According to r2SCAN, HfAu (P4/nmm, #129) has a calculated density of 16.17 g/cc, a lattice parameter a of 3.492 Å, a unit-cell edge length c of 6.326 Å and an average distance from the Hf site to its 12 nearest neighbors of 3.092 Å. In the lab, it shows a = 3.46 Å (TiCu type (B11)).
At the r2SCAN level, HfTiIn (P4/nmm) shows a calculated density of 8.839 g/cc, a nearest-neighbor distance averaged over all atoms of 2.888 Å, a lattice parameter a of 4.132 Å, a unit-cell edge length c of 7.509 Å and an average distance from the Ti site to its 9 nearest neighbors of 3.012 Å.
At the r2SCAN level, SrLaNi4 (F-43m) shows a calculated density of 7.815 g/cc, a nearest-neighbor distance averaged over all atoms of 2.733 Å, a lattice parameter a of 7.319 Å and an average distance from the Sr site to its 16 nearest neighbors of 3.068 Å.
At the r2SCAN level, HfCoCuSi2 (I-4m2, #119) shows a calculated density of 8.769 g/cc, a nearest-neighbor distance averaged over all atoms of 2.393 Å, a lattice parameter a of 3.683 Å, a unit-cell edge length c of 9.973 Å and an average distance from the Co site to its 8 nearest neighbors of 2.442 Å.
At the r2SCAN level, Y3Sb2S (P-3m1, #164) shows a calculated density of 5.590 g/cc, a nearest-neighbor distance averaged over all atoms of 2.968 Å, a lattice parameter a of 4.238 Å, a unit-cell edge length c of 10.36 Å and an average distance from the Y site to its 6 nearest neighbors of 2.997 Å.
According to r2SCAN, In4AuSb4As (Imm2, #44) has a calculated density of 6.221 g/cc, a nearest-neighbor distance averaged over all atoms of 2.708 Å, a lattice parameter a of 4.557 Å, a unit cell dimension b of 22.29 Å, a unit-cell edge length c of 6.403 Å and a Sb–neighbour distance averaged over the 4 closest atoms of 2.822 Å.
According to r2SCAN, AgGa3As2Se2 (P-4m2) has a calculated density of 5.435 g/cc, a nearest-neighbor distance averaged over all atoms of 2.471 Å, a lattice parameter a of 3.995 Å, a unit-cell edge length c of 11.96 Å and an average distance from the Ga site to its 4 nearest neighbors of 2.448 Å.
At the PBEsol level, LaAu4Sb (F-43m, #216) shows a calculated density of 13.82 g/cc, a nearest-neighbor distance averaged over all atoms of 2.974 Å, a lattice parameter a of 7.958 Å and an average distance from the La site to its 16 nearest neighbors of 3.336 Å.
According to r²SCAN+D3(BJ), ZrTi3Se8 (R-3m) has a calculated density of 5.119 g/cc, a nearest-neighbor distance averaged over all atoms of 2.569 Å, a lattice parameter a of 7.201 Å, a unit-cell edge length c of 18.78 Å and an average distance from the Se site to its 3 nearest neighbors of 2.584 Å.
According to PBEsol, FeAu (P4/nmm, #129) has a calculated density of 14.68 g/cc, a nearest-neighbor distance averaged over all atoms of 2.550 Å, a lattice parameter a of 2.998 Å, a unit-cell edge length c of 6.361 Å and an average distance from the Fe site to its 13 nearest neighbors of 2.709 Å.
At the HSE06 level, InAl3Ga3P4Sb3 (Cm, #8) shows a calculated density of 4.331 g/cc, a nearest-neighbor distance averaged over all atoms of 2.445 Å, a lattice parameter a of 13.69 Å, a unit cell dimension b of 4.100 Å, a unit-cell edge length c of 12.27 Å and a β (conventional cell) of 95.47 °.
At the r²SCAN+D3(BJ) level, TaNbCS2 (C2/m, #12) shows a calculated density of 7.333 g/cc, a nearest-neighbor distance averaged over all atoms of 2.328 Å, a lattice parameter a of 17.16 Å, a unit cell dimension b of 3.273 Å, a unit-cell edge length c of 5.676 Å and a β (conventional cell) of 96.26 °.
At the r2SCAN level, NbMoIr2Al4 (P-4m2, #115) shows a calculated density of 9.307 g/cc, a nearest-neighbor distance averaged over all atoms of 2.673 Å, a lattice parameter a of 3.833 Å, a unit-cell edge length c of 8.274 Å and an average distance from the Ir site to its 12 nearest neighbors of 2.797 Å.
At the PBEsol level, BaZrO3 (R-3c) shows a calculated density of 6.294 g/cc, a nearest-neighbor distance averaged over all atoms of 2.236 Å, a lattice parameter a of 5.914 Å, a unit-cell edge length c of 14.45 Å and an average distance from the Ba site to its 6 nearest neighbors of 2.877 Å. In the lab, BaZrO3 (cubic, Pm-3m) shows a density of 6.26 g/cm³ (theoretical density).
According to r2SCAN, GePb9 (R3m, #160) has a calculated density of 8.047 g/cc, a nearest-neighbor distance averaged over all atoms of 2.927 Å, a lattice parameter a of 4.822 Å, a unit-cell edge length c of 59.56 Å and an average distance from the Pb site to its 4 nearest neighbors of 2.976 Å.
At the r2SCAN level, Sc2Te (P6_3mc, #186) shows a calculated density of 4.556 g/cc, a nearest-neighbor distance averaged over all atoms of 2.903 Å, a lattice parameter a of 3.814 Å, a unit-cell edge length c of 12.59 Å and an average distance from the Te site to its 6 nearest neighbors of 2.904 Å.
At the r2SCAN level, YAl3N4 (R3m) shows a calculated density of 3.858 g/cc, a nearest-neighbor distance averaged over all atoms of 1.929 Å, a lattice parameter a of 3.220 Å, a unit-cell edge length c of 32.48 Å and an average distance from the Y site to its 4 nearest neighbors of 2.179 Å.
According to PBEsol, Y4CuIr3 (Im-3m) has a calculated density of 10.60 g/cc, a nearest-neighbor distance averaged over all atoms of 2.937 Å, a lattice parameter a of 6.783 Å, an Ir–neighbour distance averaged over the 8 closest atoms of 2.937 Å and a Cu–neighbour distance averaged over the 8 closest atoms of 2.937 Å.
At the r2SCAN level, BaPb2O3 (C2/c, #15) shows a calculated density of 7.622 g/cc, a nearest-neighbor distance averaged over all atoms of 2.270 Å, a lattice parameter a of 5.785 Å, a unit cell dimension b of 11.16 Å, a unit-cell edge length c of 8.098 Å and a β (conventional cell) of 91.59 °.
At the r2SCAN level, Cs2ScGaTe4 (C2, #5) shows a calculated density of 4.243 g/cc, a nearest-neighbor distance averaged over all atoms of 2.997 Å, a lattice parameter a of 8.477 Å, a unit cell dimension b of 13.58 Å, a unit-cell edge length c of 6.576 Å and a β (conventional cell) of 112.9 °.
According to HSE06, scandium niobate (I4_1/a, #88) has a calculated density of 5.141 g/cc, a nearest-neighbor distance averaged over all atoms of 1.919 Å, a lattice parameter a of 4.985 Å, a unit-cell edge length c of 10.50 Å and an average distance from the Sc site to its 8 nearest neighbors of 2.226 Å.
According to r²SCAN+D3(BJ), ordered Mo0.5W0.5Se1.75S0.25 (Cm, #8) has a calculated density of 7.848 g/cc, a nearest-neighbor distance averaged over all atoms of 2.495 Å, a lattice parameter a of 26.57 Å, a unit cell dimension b of 3.283 Å, a unit-cell edge length c of 5.684 Å and a β (conventional cell) of 102.3 °.
According to r2SCAN, Zr4GaN3 (Pm-3m, #221) has a calculated density of 7.005 g/cc, a nearest-neighbor distance averaged over all atoms of 2.417 Å, a lattice parameter a of 4.834 Å and an average distance from the Ga site to its 6 nearest neighbors of 2.417 Å.
At the r2SCAN level, MgScSi2 (P4/mmm, #123) shows a calculated density of 3.059 g/cc, a nearest-neighbor distance averaged over all atoms of 2.859 Å, a lattice parameter a of 4.173 Å, a unit-cell edge length c of 3.910 Å and an average distance from the Si site to its 12 nearest neighbors of 2.890 Å.
At the PBEsol level, ordered Cs0.5Rb0.5AuBrF2 (Cm, #8) shows a calculated density of 5.144 g/cc, a nearest-neighbor distance averaged over all atoms of 2.283 Å, a unit cell dimension b of 6.559 Å, a unit-cell edge length c of 8.879 Å, a β (conventional cell) of 111.5 ° and a mean first-shell distance ⟨R⟩ for the Br site of 2.383 Å.
At the r2SCAN level, TaGe (P-6m2, #187) shows a calculated density of 12.54 g/cc, a nearest-neighbor distance averaged over all atoms of 2.705 Å, a lattice parameter a of 3.086 Å, a unit-cell edge length c of 4.071 Å and an average distance from the Ge site to its 12 nearest neighbors of 2.896 Å.
According to HSE06, sodium peroxide (P4_2/mnm, #136) has a calculated density of 2.125 g/cc, a nearest-neighbor distance averaged over all atoms of 1.890 Å, a lattice parameter a of 5.422 Å, a unit-cell edge length c of 4.146 Å and an average distance from the Na site to its 4 nearest neighbors of 2.276 Å. Experiment gives NaO (hexagonal, P-62m) a density of 2.6 g/cm³.
According to r2SCAN, HfTi2Mo (Immm, #71) has a calculated density of 8.566 g/cc, a nearest-neighbor distance averaged over all atoms of 2.682 Å, a lattice parameter a of 3.246 Å, a unit cell dimension b of 4.718 Å, a unit-cell edge length c of 9.371 Å and an average distance from the Mo site to its 8 nearest neighbors of 2.742 Å.
At the HSE06 level, Li4Cl3Br (Pm-3m) (+2.4% biaxial strain in the (001) plane) shows a calculated density of 2.433 g/cc, a nearest-neighbor distance averaged over all atoms of 2.560 Å, a minimum distance from Li to its nearest neighbors of 2.560 Å, a distance from lithium to the furthest atom in its first coordination sphere of 2.670 Å and a strain perpendicular to the (001) plane of -1.818 %.
At the r2SCAN level, Zr2ZnSi (P4/mmm, #123) shows a calculated density of 6.371 g/cc, a nearest-neighbor distance averaged over all atoms of 2.880 Å, a lattice parameter a of 3.010 Å, a unit-cell edge length c of 7.937 Å and an average distance from the Si site to its 12 nearest neighbors of 2.903 Å.
According to r2SCAN, LaNi5Al2 (I4/mmm, #139) has a calculated density of 7.433 g/cc, a nearest-neighbor distance averaged over all atoms of 2.515 Å, a lattice parameter a of 3.948 Å, a unit-cell edge length c of 13.94 Å and a mean first-shell distance ⟨R⟩ for the Ni site of 2.729 Å.
At the r2SCAN level, KGaSn (P6_3/mmc, #194) shows a calculated density of 3.829 g/cc, a nearest-neighbor distance averaged over all atoms of 3.015 Å, a lattice parameter a of 4.530 Å, a unit-cell edge length c of 11.10 Å and an average distance from the Sn site to its 3 nearest neighbors of 2.616 Å.